Relaxed structures from a DFT study of the reaction MoO2Cl2 → MoO2Cl* + Cl* (dissociative adsorption) on bare cubic TaN(100), distorted

They can include metastable forms and reference structures, such as a clean host or a free molecule. Learned potentials proposed many of the starting structures, and made any amorphous part.

A slab (Cl2MoN48O2Ta48, net moment 0.3 μB), relaxed in r2SCAN+rVV10 with the first 32 atoms held:
101
Lattice="12.4087 0 0 0 12.4087 0 0 0 20" pbc="T T F"
N 0 0 6
N 3.102 0 6
N 6.204 0 6
N 9.306 0 6
Ta 1.551 1.551 6
Ta 4.653 1.551 6
Ta 7.755 1.551 6
Ta 10.858 1.551 6
N 0 3.102 6
N 3.102 3.102 6
N 6.204 3.102 6
N 9.306 3.102 6
Ta 1.551 4.653 6
Ta 4.653 4.653 6
Ta 7.755 4.653 6
Ta 10.858 4.653 6
N 0 6.204 6
N 3.102 6.204 6
N 6.204 6.204 6
N 9.306 6.204 6
Ta 1.551 7.755 6
Ta 4.653 7.755 6
Ta 7.755 7.755 6
Ta 10.858 7.755 6
N 0 9.306 6
N 3.102 9.306 6
N 6.204 9.306 6
N 9.306 9.306 6
Ta 1.551 10.858 6
Ta 4.653 10.858 6
Ta 7.755 10.858 6
Ta 10.858 10.858 6
N 4.709 1.389 8.134
N 1.52 1.741 8.103
Ta 6.144 3.098 8.133
Ta 9.511 3.102 8.06
N 1.523 4.47 8.102
N 4.717 4.815 8.118
Ta 6.404 6.223 8.113
N 4.683 7.577 8.141
N 10.915 7.569 8.125
N 1.52 7.919 8.099
N 7.735 7.944 8.092
N 1.524 10.696 8.106
N 7.733 10.677 8.099
N 4.676 11.039 8.119
N 10.917 11.051 8.117
Ta 6.398 12.396 8.112
Ta 0.206 0.017 8.152
Ta 2.98 0.007 8.167
N 10.886 1.371 8.154
N 7.802 1.679 8.175
Ta 3.196 3.1 8.212
N 7.798 4.524 8.167
N 10.882 4.836 8.156
Ta 0.203 6.19 8.151
Ta 2.985 6.202 8.168
Ta 9.178 6.223 8.151
Ta 3.198 9.304 8.209
Ta 6.055 9.311 8.207
Ta 9.42 9.31 8.205
Ta 12.234 9.31 8.157
Ta 9.18 12.392 8.152
Ta 12.214 3.104 8.296
Ta 1.685 1.629 10.225
Ta 4.527 1.655 10.222
N 9.179 3.1 10.239
Ta 4.53 4.537 10.214
Ta 1.69 4.571 10.226
Ta 1.705 7.835 10.216
Ta 4.571 7.858 10.238
Ta 7.879 7.873 10.203
Ta 10.766 7.864 10.225
Ta 4.571 10.744 10.229
Ta 7.878 10.735 10.208
Ta 10.766 10.746 10.221
Ta 1.703 10.772 10.219
N 6.244 0.002 10.325
N 0.049 6.215 10.296
N 6.247 6.198 10.325
N 0.047 12.396 10.296
N 9.328 0.007 10.38
Ta 10.907 1.649 10.434
N 6.19 3.098 10.391
Ta 10.911 4.555 10.435
N 9.332 6.197 10.385
N 0.009 9.304 10.43
N 0.161 3.102 10.532
N 3.159 6.201 10.53
N 6.217 9.302 10.522
N 3.156 12.406 10.53
Ta 7.717 1.473 10.588
Ta 7.731 4.735 10.583
N 3.114 3.102 10.936
N 3.127 9.306 10.925
N 9.328 9.306 10.943
Mo 9.525 3.104 12.3
O 7.973 1.697 12.378
O 7.973 4.51 12.376
Cl 11.146 1.383 12.89
Cl 11.147 4.822 12.892

A slab (Cl2MoN48O2Ta48, net moment 0.5 μB), relaxed in r2SCAN+rVV10 with the first 32 atoms held:
101
Lattice="12.4087 0 0 0 12.4087 0 0 0 20" pbc="T T F"
N 0 0 6
N 3.102 0 6
N 6.204 0 6
N 9.306 0 6
Ta 1.551 1.551 6
Ta 4.653 1.551 6
Ta 7.755 1.551 6
Ta 10.858 1.551 6
N 0 3.102 6
N 3.102 3.102 6
N 6.204 3.102 6
N 9.306 3.102 6
Ta 1.551 4.653 6
Ta 4.653 4.653 6
Ta 7.755 4.653 6
Ta 10.858 4.653 6
N 0 6.204 6
N 3.102 6.204 6
N 6.204 6.204 6
N 9.306 6.204 6
Ta 1.551 7.755 6
Ta 4.653 7.755 6
Ta 7.755 7.755 6
Ta 10.858 7.755 6
N 0 9.306 6
N 3.102 9.306 6
N 6.204 9.306 6
N 9.306 9.306 6
Ta 1.551 10.858 6
Ta 4.653 10.858 6
Ta 7.755 10.858 6
Ta 10.858 10.858 6
N 1.372 1.489 8.124
N 4.865 1.514 8.084
N 7.591 1.493 8.12
N 11.035 1.505 8.092
N 7.96 4.636 8.11
N 10.709 4.645 8.139
N 1.75 4.654 8.141
Ta 0.033 6.045 8.106
Ta 6.243 6.046 8.125
Ta 3.113 6.349 8.123
Ta 9.324 6.368 8.12
N 4.83 7.71 8.118
Ta 9.281 9.09 8.074
Ta 6.185 9.451 8.143
N 10.663 10.813 8.056
N 1.719 10.919 8.11
N 4.458 10.912 8.077
Ta 6.213 12.184 8.126
Ta 9.306 0.132 8.166
Ta 3.114 0.221 8.158
Ta 9.319 2.93 8.201
Ta 3.117 2.961 8.179
Ta 0.017 3.184 8.216
Ta 6.219 3.196 8.217
N 4.504 4.67 8.162
N 1.39 7.736 8.168
N 7.591 7.728 8.178
N 11.035 7.729 8.181
Ta 3.095 9.213 8.217
N 7.915 10.819 8.171
Ta 12.375 12.208 8.194
Ta 12.383 9.43 8.251
Ta 1.478 1.646 10.233
Ta 4.723 1.63 10.198
Ta 7.707 1.674 10.212
Ta 10.942 1.658 10.216
Ta 1.453 4.515 10.232
Ta 4.74 4.501 10.245
Ta 7.65 4.529 10.209
Ta 10.97 4.494 10.229
Ta 4.53 7.849 10.217
Ta 1.681 10.722 10.237
Ta 4.562 10.712 10.188
Ta 11.045 10.9 10.246
N 9.289 0.016 10.345
N 9.304 6.106 10.291
N 0.005 6.162 10.328
Ta 1.682 7.88 10.262
N 9.351 9.44 10.268
N 0.111 0.015 10.439
N 3.125 0.021 10.376
N 3.097 6.193 10.364
N 6.184 6.167 10.359
N 6.224 9.261 10.367
N 6.213 12.361 10.381
N 9.317 3.111 10.548
Ta 10.758 7.752 10.462
N 0.036 9.231 10.511
N 3.112 3.111 10.564
Ta 7.821 7.735 10.569
Ta 7.734 10.904 10.564
N 0.015 3.07 10.92
N 6.203 3.067 10.869
N 3.134 9.308 10.963
Mo 9.168 8.987 12.302
O 7.883 10.595 12.37
O 7.767 7.634 12.467
Cl 10.932 10.825 12.75
Cl 10.857 7.319 12.885

A slab (Cl2MoN48O2Ta48, net moment 0.1 μB), relaxed in r2SCAN+rVV10 with the first 32 atoms held:
101
Lattice="12.4087 0 0 0 12.4087 0 0 0 20" pbc="T T F"
N 0 0 6
N 3.102 0 6
N 6.204 0 6
N 9.306 0 6
Ta 1.551 1.551 6
Ta 4.653 1.551 6
Ta 7.755 1.551 6
Ta 10.858 1.551 6
N 0 3.102 6
N 3.102 3.102 6
N 6.204 3.102 6
N 9.306 3.102 6
Ta 1.551 4.653 6
Ta 4.653 4.653 6
Ta 7.755 4.653 6
Ta 10.858 4.653 6
N 0 6.204 6
N 3.102 6.204 6
N 6.204 6.204 6
N 9.306 6.204 6
Ta 1.551 7.755 6
Ta 4.653 7.755 6
Ta 7.755 7.755 6
Ta 10.858 7.755 6
N 0 9.306 6
N 3.102 9.306 6
N 6.204 9.306 6
N 9.306 9.306 6
Ta 1.551 10.858 6
Ta 4.653 10.858 6
Ta 7.755 10.858 6
Ta 10.858 10.858 6
Ta 0.146 0.004 8.101
Ta 2.87 0.002 8.089
N 4.618 1.354 8.058
N 10.829 1.376 8.129
N 7.714 1.727 8.093
Ta 12.271 3.071 8.124
N 1.532 4.48 8.14
N 7.71 4.457 8.116
N 4.731 4.834 8.097
N 10.896 4.822 8.138
Ta 0.169 6.207 8.108
N 4.732 7.579 8.097
N 1.535 7.934 8.132
N 7.71 7.958 8.105
Ta 12.27 9.336 8.122
N 7.72 10.683 8.108
N 10.831 11.036 8.114
N 4.613 11.059 8.062
Ta 6.352 -0.001 8.185
Ta 9.129 0.001 8.198
N 1.537 1.709 8.193
Ta 3.252 3.093 8.203
Ta 6 3.07 8.198
Ta 9.404 3.107 8.217
Ta 3.022 6.203 8.206
Ta 6.443 6.207 8.157
Ta 9.181 6.206 8.158
N 10.895 7.588 8.154
Ta 3.254 9.319 8.2
Ta 6.003 9.345 8.201
Ta 9.406 9.301 8.217
N 1.535 10.704 8.189
Ta 7.87 1.615 10.215
Ta 10.728 1.658 10.219
Ta 7.854 4.568 10.224
Ta 10.723 4.558 10.229
Ta 1.676 4.774 10.238
Ta 4.529 4.765 10.215
Ta 1.677 7.634 10.234
Ta 4.529 7.643 10.215
Ta 7.854 7.832 10.218
Ta 10.727 7.839 10.237
Ta 10.729 10.74 10.212
Ta 7.872 10.786 10.223
N 3.247 0 10.298
Ta 4.701 1.686 10.252
Ta 4.708 10.725 10.253
N 6.243 12.406 10.347
N 12.308 12.407 10.267
N 3.038 3.105 10.432
N 12.372 3.122 10.356
N 6.219 3.19 10.43
N 0.007 6.203 10.354
N 6.242 6.203 10.362
N 6.222 9.215 10.431
N 3.04 9.306 10.426
N 12.375 9.283 10.354
N 9.319 12.406 10.539
Ta 1.54 1.457 10.59
N 9.33 6.201 10.552
Ta 1.541 10.951 10.588
N 9.286 3.106 10.892
N 9.288 9.296 10.89
N 3.115 6.206 10.959
Mo 2.657 -0.001 12.35
O 1.347 1.436 12.485
O 1.348 10.97 12.482
Cl 4.579 1.671 12.756
Cl 4.579 10.738 12.757

A slab (Cl2MoN48O2Ta48), relaxed in r2SCAN+rVV10 with the first 32 atoms held:
101
Lattice="12.4087 0 0 0 12.4087 0 0 0 20" pbc="T T F"
N 0 0 6
N 3.102 0 6
N 6.204 0 6
N 9.306 0 6
Ta 1.551 1.551 6
Ta 4.653 1.551 6
Ta 7.755 1.551 6
Ta 10.858 1.551 6
N 0 3.102 6
N 3.102 3.102 6
N 6.204 3.102 6
N 9.306 3.102 6
Ta 1.551 4.653 6
Ta 4.653 4.653 6
Ta 7.755 4.653 6
Ta 10.858 4.653 6
N 0 6.204 6
N 3.102 6.204 6
N 6.204 6.204 6
N 9.306 6.204 6
Ta 1.551 7.755 6
Ta 4.653 7.755 6
Ta 7.755 7.755 6
Ta 10.858 7.755 6
N 0 9.306 6
N 3.102 9.306 6
N 6.204 9.306 6
N 9.306 9.306 6
Ta 1.551 10.858 6
Ta 4.653 10.858 6
Ta 7.755 10.858 6
Ta 10.858 10.858 6
Ta 2.971 0.018 8.141
N 10.87 1.35 8.106
N 1.525 1.719 8.098
N 7.81 1.729 8.104
Ta 3.245 3.077 8.113
N 7.825 4.473 8.121
N 4.643 4.81 8.119
N 10.86 4.85 8.115
Ta 0.204 6.213 8.061
Ta 2.926 6.216 8.123
N 4.67 7.565 8.141
N 10.876 7.627 8.132
N 7.808 7.936 8.096
Ta 3.285 9.295 8.111
Ta 9.541 9.341 8.123
N 1.618 10.69 8.138
N 7.783 10.667 8.102
N 4.651 11.033 8.146
N 10.852 11.068 8.103
Ta 6.36 0 8.2
N 4.669 1.374 8.177
Ta 6.128 3.095 8.219
Ta 9.517 3.093 8.156
Ta 12.252 3.132 8.212
N 1.582 4.493 8.174
Ta 6.367 6.192 8.2
Ta 9.153 6.21 8.162
N 1.579 7.936 8.187
Ta 6.109 9.304 8.223
Ta 12.277 9.339 8.154
Ta 9.116 12.396 8.154
Ta 0.124 12.374 8.288
Ta 1.515 1.454 10.201
Ta 10.911 1.536 10.191
Ta 7.676 1.642 10.225
Ta 4.791 4.533 10.221
Ta 7.645 4.58 10.227
N 12.3 6.286 10.173
Ta 7.644 7.787 10.194
Ta 4.779 7.854 10.218
Ta 4.794 10.775 10.229
Ta 7.682 10.824 10.209
Ta 1.479 10.952 10.218
N 9.276 0.02 10.346
Ta 4.812 1.637 10.259
Ta 10.911 4.589 10.305
N 3.16 6.202 10.306
N 9.285 6.23 10.344
N 3.139 9.318 10.336
N 9.335 9.267 10.335
N 3.134 3.087 10.371
N 0.027 9.266 10.391
Ta 10.967 10.903 10.379
N 3.14 12.399 10.4
N 0.059 3.053 10.458
N 9.346 3.115 10.486
Ta 1.544 7.674 10.498
N 6.212 0.008 10.579
Ta 1.504 4.712 10.574
N 6.174 6.192 10.553
N 12.405 0.067 10.654
Ta 10.819 7.762 10.711
N 6.258 9.311 10.816
N 6.242 3.1 10.923
Mo 0.143 6.081 12.196
O 1.503 4.719 12.484
O 11.008 7.507 12.492
Cl 10.76 10.864 12.746
Cl 1.856 7.989 12.895

A slab (Cl2MoN48O2Ta48), relaxed in r2SCAN+rVV10 with the first 32 atoms held:
101
Lattice="12.4087 0 0 0 12.4087 0 0 0 20" pbc="T T F"
N 0 0 6
N 3.102 0 6
N 6.204 0 6
N 9.306 0 6
Ta 1.551 1.551 6
Ta 4.653 1.551 6
Ta 7.755 1.551 6
Ta 10.858 1.551 6
N 0 3.102 6
N 3.102 3.102 6
N 6.204 3.102 6
N 9.306 3.102 6
Ta 1.551 4.653 6
Ta 4.653 4.653 6
Ta 7.755 4.653 6
Ta 10.858 4.653 6
N 0 6.204 6
N 3.102 6.204 6
N 6.204 6.204 6
N 9.306 6.204 6
Ta 1.551 7.755 6
Ta 4.653 7.755 6
Ta 7.755 7.755 6
Ta 10.858 7.755 6
N 0 9.306 6
N 3.102 9.306 6
N 6.204 9.306 6
N 9.306 9.306 6
Ta 1.551 10.858 6
Ta 4.653 10.858 6
Ta 7.755 10.858 6
Ta 10.858 10.858 6
Ta 6.334 0.018 8.142
N 10.845 1.35 8.107
N 1.497 1.729 8.106
N 7.783 1.718 8.098
Ta 6.062 3.075 8.113
N 1.482 4.472 8.122
N 4.664 4.809 8.12
N 10.856 4.849 8.115
Ta 6.379 6.216 8.122
Ta 9.104 6.211 8.061
N 4.637 7.566 8.141
N 10.839 7.627 8.132
N 1.497 7.936 8.098
Ta 6.023 9.295 8.111
Ta 12.173 9.341 8.124
N 1.521 10.667 8.103
N 7.688 10.691 8.138
N 4.656 11.032 8.146
N 10.863 11.069 8.101
Ta 2.945 0 8.198
N 4.637 1.374 8.18
Ta 3.179 3.095 8.219
Ta 9.464 3.132 8.21
Ta 12.2 3.093 8.156
N 7.724 4.492 8.174
Ta 0.155 6.209 8.162
Ta 2.938 6.192 8.197
N 7.729 7.935 8.188
Ta 3.196 9.304 8.22
Ta 9.439 9.339 8.155
Ta 0.191 12.397 8.153
Ta 9.182 12.374 8.287
Ta 7.793 1.453 10.201
Ta 10.805 1.536 10.191
Ta 1.63 1.645 10.226
Ta 4.514 4.532 10.223
Ta 1.663 4.577 10.228
N 9.415 6.285 10.172
Ta 1.665 7.794 10.196
Ta 4.526 7.857 10.22
Ta 1.628 10.818 10.21
Ta 4.511 10.772 10.231
Ta 7.828 10.953 10.218
N 0.032 0.019 10.344
Ta 4.494 1.64 10.262
Ta 10.805 4.589 10.304
N 0.022 6.231 10.342
N 6.147 6.202 10.304
N 6.168 9.318 10.335
N 12.38 9.266 10.335
N 6.173 3.087 10.37
N 9.279 9.265 10.391
Ta 10.751 10.901 10.378
N 6.166 12.399 10.399
N 9.249 3.053 10.457
N 12.368 3.115 10.488
N 3.132 6.193 10.548
Ta 7.763 7.675 10.499
N 3.095 0.008 10.572
Ta 7.802 4.711 10.572
N 9.313 0.066 10.653
Ta 10.897 7.76 10.711
N 3.051 9.311 10.833
N 3.065 3.1 10.932
Mo 9.164 6.081 12.195
O 7.805 4.718 12.482
O 10.706 7.506 12.491
Cl 10.955 10.862 12.746
Cl 7.452 7.991 12.895

A slab (Cl2MoN48O2Ta48, net moment 0.4 μB), relaxed in r2SCAN+rVV10 with the first 32 atoms held:
101
Lattice="12.4087 0 0 0 12.4087 0 0 0 20" pbc="T T F"
N 0 0 6
N 3.102 0 6
N 6.204 0 6
N 9.306 0 6
Ta 1.551 1.551 6
Ta 4.653 1.551 6
Ta 7.755 1.551 6
Ta 10.858 1.551 6
N 0 3.102 6
N 3.102 3.102 6
N 6.204 3.102 6
N 9.306 3.102 6
Ta 1.551 4.653 6
Ta 4.653 4.653 6
Ta 7.755 4.653 6
Ta 10.858 4.653 6
N 0 6.204 6
N 3.102 6.204 6
N 6.204 6.204 6
N 9.306 6.204 6
Ta 1.551 7.755 6
Ta 4.653 7.755 6
Ta 7.755 7.755 6
Ta 10.858 7.755 6
N 0 9.306 6
N 3.102 9.306 6
N 6.204 9.306 6
N 9.306 9.306 6
Ta 1.551 10.858 6
Ta 4.653 10.858 6
Ta 7.755 10.858 6
Ta 10.858 10.858 6
N 4.673 1.394 8.105
N 10.849 1.356 8.093
N 7.789 1.723 8.111
Ta 3.239 3.094 8.117
N 7.809 4.462 8.117
N 10.817 4.845 8.103
Ta 2.946 6.193 8.11
Ta 9.092 6.199 8.14
N 4.638 7.582 8.14
N 10.807 7.551 8.138
N 1.562 7.923 8.128
N 7.778 7.942 8.099
Ta 3.259 9.327 8.115
N 1.527 10.684 8.06
N 7.785 10.653 8.12
N 10.864 11.046 8.077
Ta 9.112 12.391 8.142
Ta 0.185 0.005 8.16
Ta 2.929 0.001 8.158
N 1.556 1.722 8.188
Ta 6.118 3.125 8.212
Ta 9.501 3.102 8.164
Ta 12.278 3.092 8.239
N 1.549 4.483 8.155
N 4.629 4.827 8.156
Ta 0.103 6.203 8.244
Ta 6.344 6.196 8.187
Ta 9.518 9.313 8.154
Ta 12.24 9.306 8.202
N 4.652 11.021 8.153
Ta 6.345 12.384 8.195
Ta 6.078 9.317 8.257
Ta 10.877 1.623 10.177
Ta 4.81 1.727 10.221
Ta 7.664 1.674 10.214
Ta 4.799 4.589 10.247
Ta 7.67 4.599 10.227
Ta 1.459 4.745 10.237
Ta 10.939 4.662 10.211
Ta 1.424 7.651 10.22
Ta 10.953 7.704 10.219
Ta 7.669 7.79 10.197
Ta 4.735 7.876 10.217
Ta 7.675 10.867 10.207
N 9.252 0.037 10.319
N 3.269 0.109 10.288
N 3.13 3.143 10.339
N 3.084 9.27 10.306
Ta 10.88 10.78 10.344
N 12.272 0.015 10.375
N 3.095 6.21 10.362
N 9.276 6.208 10.375
N 9.304 9.25 10.354
Ta 1.56 10.945 10.388
N 6.22 0.054 10.484
Ta 1.495 1.446 10.549
N 9.33 3.142 10.477
N 0.065 9.309 10.475
Ta 4.76 10.803 10.467
N 0.044 3.093 10.571
N 6.179 6.223 10.564
N 6.285 9.29 10.72
N 12.354 6.179 10.788
N 6.25 3.154 10.921
O 4.344 11.03 12.325
O 1.907 1.357 12.385
Mo 2.661 11.964 12.393
Cl 10.724 10.806 12.71
Cl 1.872 11.202 14.383

A slab (Cl2MoN48O2Ta48, net moment 0.7 μB), relaxed in r2SCAN+rVV10 with the first 32 atoms held:
101
Lattice="12.4087 0 0 0 12.4087 0 0 0 20" pbc="T T F"
N 0 0 6
N 3.102 0 6
N 6.204 0 6
N 9.306 0 6
Ta 1.551 1.551 6
Ta 4.653 1.551 6
Ta 7.755 1.551 6
Ta 10.858 1.551 6
N 0 3.102 6
N 3.102 3.102 6
N 6.204 3.102 6
N 9.306 3.102 6
Ta 1.551 4.653 6
Ta 4.653 4.653 6
Ta 7.755 4.653 6
Ta 10.858 4.653 6
N 0 6.204 6
N 3.102 6.204 6
N 6.204 6.204 6
N 9.306 6.204 6
Ta 1.551 7.755 6
Ta 4.653 7.755 6
Ta 7.755 7.755 6
Ta 10.858 7.755 6
N 0 9.306 6
N 3.102 9.306 6
N 6.204 9.306 6
N 9.306 9.306 6
Ta 1.551 10.858 6
Ta 4.653 10.858 6
Ta 7.755 10.858 6
Ta 10.858 10.858 6
Ta 12.19 9.327 8.048
Ta 2.887 0.004 8.117
N 4.622 1.368 8.135
N 10.823 1.365 8.085
N 1.554 1.742 8.103
N 7.77 1.717 8.131
Ta 3.266 3.12 8.146
N 1.537 4.469 8.113
N 7.793 4.491 8.111
N 4.63 4.847 8.122
N 10.844 4.838 8.124
Ta 2.89 6.187 8.125
Ta 9.148 6.227 8.144
N 4.611 7.573 8.111
N 7.753 7.945 8.114
Ta 9.494 9.306 8.127
N 7.751 10.663 8.095
N 4.598 11.025 8.138
Ta 9.115 12.4 8.124
Ta 6.102 3.105 8.205
Ta 9.468 3.102 8.171
Ta 0.153 6.212 8.174
Ta 6.33 6.203 8.211
N 10.841 7.602 8.192
N 1.508 7.929 8.167
Ta 3.191 9.299 8.165
Ta 6.051 9.3 8.237
N 1.521 10.713 8.166
N 10.809 11.042 8.193
Ta 0.136 12.404 8.166
Ta 6.315 12.405 8.212
Ta 12.288 3.122 8.282
Ta 1.452 1.584 10.184
Ta 7.612 1.623 10.232
Ta 4.747 1.656 10.235
Ta 10.841 1.653 10.192
Ta 4.722 4.596 10.226
Ta 7.614 4.614 10.223
Ta 10.9 4.58 10.221
Ta 7.672 7.717 10.196
Ta 4.764 7.82 10.202
N 0.077 9.361 10.171
Ta 4.746 10.8 10.216
Ta 7.646 10.948 10.184
N 9.265 0.03 10.327
N 3.112 6.222 10.343
Ta 1.562 7.706 10.318
N 9.277 9.312 10.315
N 3.048 12.389 10.346
N 3.11 3.071 10.419
Ta 1.476 4.57 10.386
N 9.279 6.207 10.376
N 12.354 6.195 10.376
N 3.13 9.322 10.427
N 12.385 12.396 10.412
N 9.268 3.116 10.48
Ta 10.889 10.804 10.513
N 6.131 0.03 10.626
N 6.149 6.206 10.622
Ta 10.919 7.814 10.623
N 12.362 3.049 10.678
N 6.282 9.32 10.655
Ta 1.573 10.839 10.703
N 6.182 3.122 10.878
Mo 12.308 9.229 12.21
O 10.936 7.843 12.509
O 1.401 10.667 12.51
Cl 1.611 4.764 12.755
Cl 10.539 11.12 12.901
